According to PBE0, Zn₂SiO₄-II has a band gap by PBE0 of 5.46 eV. As measured, Zn2SiO4 (willemite, R-3) has a band gap of 5.4 eV.
According to DFT-r2SCAN, Nb₈Li₇O₂₄ (#1) has a density of 4.59 g/cm³, an energy above competing phases of 41 meV/atom and a cohesive energy of 6.08 eV/atom.
According to DFT-r2SCAN, SnNi₂Dy₂ (#127) has a width of the hyperbolic range of photon energy of 0.00 eV, a chroma C* of 3, a lightness L* of 78, a redness a* of 3, a yellowness b* of 1 and a least plasma energy over polarisations of 3.33 eV.
At the DFT-r2SCAN level, MgTm₂Ge₂ (#127) shows a bulk modulus of 83 GPa.
At the a learned potential level, SnCdAg₂Te₄ (#82) (pair: Ag Cd) shows a cost of the cheapest exchange of two atoms by a learned potential, in cells that it relaxed and DFT didn't of 0.25 eV and a height of the lowest other order in the smallest cells, or in any if it lies clearly below the crystal, by a learned potential, in cells that it relaxed and DFT didn't of 5 meV per atom.
At the r²SCAN with independent particles and r²SCANh's gap, at 589 nm level, W₂BiAgO₈ (#12) (gap: own, wavelength: 589, thickness: 500) shows a refractive index at 589 nm, if that lies below the direct gap of 2.36 and a birefringence at 589 nm, if that lies below the direct gap of 0.130.
At the DFT-HSE06 level, ThAu₂F₈ (#2) shows a calculated least direct gap of 3.22 eV.
According to r²SCAN+rVV10, the (0001) Ca₂AsI surface (#166) has an ionization energy of 5.0 eV.